First-principles data

compound; case; functional; remark; result
low-k organosilicate glass (SiCOH) with a 2:3 CH3:Si ratio (Si27C18O45H54 supercell); reaction Si-O + H2S → Si-SH + H-O of one molecule with one Si-O bond, single site chosen for a low-energy transition state: bond length 1.63 Å, Si under attack with 3 O and 1 C neighbors, departing O with 2 Si neighbors and a bond angle of 140°; PBE0-D3(BJ) on r2SCAN+rVV10 geometries; "the same calculation in r2SCAN+rVV10 missed its lab check on reaction energies; the glass is a bond-switching model"; E(product) − E(empty glass) − E(free molecule) 0.12 eV
reaction Co(tmeda)Cl* → Co(tmeda)* + Cl* on Co/Si-terminated CoSi(100); tmeda: tetramethylethylenediamine; optB88-vdW//rev-vdW-DF2; this method puts whole depositions too far uphill; energy change of the surface reaction, each species adsorbed on its own 0.53 eV
methylated amorphous SiO2 (a model of SiOCH), with 2.8 Si-CH3 and 1.4 OH per nm²; "reaction BuCHCH2 → C6H12(CH3)* (in which the surface's Si-C bond parts, with what it took from the surface in brackets; BuCHCH2 = 1-hexene), 1.45 nm² cell"; r2SCAN+rVV10; "not checked against measurements; one patch of a glass that a learned potential made; the slab may have a lower form"; E(adsorbed products) − E(separated reactants) -1.14 eV
(100)-(2×1) Si0.5Ge0.5 with one F on each dimer atom; "etch step (*Ge)SiF3 → *GeF + SiF2(g) (SiF2 leaving; once the site has reacted with 2 F2), reactant-state bonds at one Si centre: r(Si–F) = 1.56/1.59/1.59 Å, r(Si–Ge) = 2.36 Å, cell area = 1.22 nm²"; HSE06-D3(BJ)//r2SCAN+rVV10; "r2SCAN+rVV10 missed its lab check on desorption; one random arrangement of the alloy; other bonds change too"; net reaction energy after product desorption 3.36 eV
breakup of surface-bound H2 into 2 adsorbed H on CoSi2(111) terminated by Si; -; r2SCAN+rVV10//rev-vdW-DF2; not checked against measurements; energy change of the surface reaction, each species adsorbed on its own -0.96 eV
bare Cu(111); "reaction AlEt3 → C6H14Al* + H* (by C-H scission; AlEt3 = triethylaluminium), 0.88 nm² cell"; r2SCAN+rVV10; not checked against measurements; reaction energy to the adsorbed products relative to the separated reactants (annealed surface) -1.15 eV
the reaction Ru(cod)(CO)3* + O* → Ru(cyclo[CCH2CH2CHCHCH2CH2CH])(CO)3* + OH* on Ru(0001); cod: 1,5-cyclooctadiene; r2SCAN+rVV10//rev-vdW-DF2; "this method puts whole depositions too far uphill; a ligand is bound by another atom than usual"; energy change of the surface reaction, each species adsorbed on its own 0.36 eV
reaction Ta(N(CH3)2)2(NH2)* → Ta(N(CH3)2)2* + NH2* on N-terminated ε-TaN(10-11); -; rev-vdW-DF2; this method puts whole depositions too far uphill; energy change of the surface reaction, each species adsorbed on its own -0.53 eV
native oxide of tungsten, modeled as amorphous WO3 with 4.1 OH per nm²; "reaction O-H* + Ru(tmm)(CO)3 → O-Ru(CO)3(tmm·H)* (Ru(tmm)(CO)3 = tricarbonyl(trimethylenemethane)ruthenium) at a full inhibitor layer of acetic acid (bound by AcOH + OH* → C2H3O2* + H2O; 3.4 per nm²), less one molecule per cell,, 1.46 nm² supercell"; optB88-vdW//r2SCAN+rVV10; "not checked against measurements; one patch of a glass that a learned potential made"; E(adsorbed products) − E(separated reactants) -0.90 eV
unpassivated GaN(10-10) surface; "etch step *NH2 + *NH → *N + NH3(g) (NH3 forming from NH2 and a neighbouring NH; once the site has reacted with 3 HCl), 0.99 nm² surface cell"; rev-vdW-DF2//r2SCAN+rVV10; "not checked against measurements; the initial surface may have a lower form"; "ΔE_r (final state: separated products) 3.75 eV; reaction energy (to the adsorbed products, before desorption) 2.44 eV"
the reaction MoOI2* → MoOI* + I* on Mo(110); -; r2SCAN+rVV10//rev-vdW-DF2; this method puts whole depositions too far uphill; energy change of the surface reaction, each species adsorbed on its own -0.52 eV
bond scission in SiBr2N(CH3)2* giving N(CH3)2* and SiBr2* on C49-TiSi2(021) terminated by Si atoms (lattice constants a < c < b); -; rev-vdW-DF2; not checked against measurements; energy change of the surface reaction, each species adsorbed on its own -0.33 eV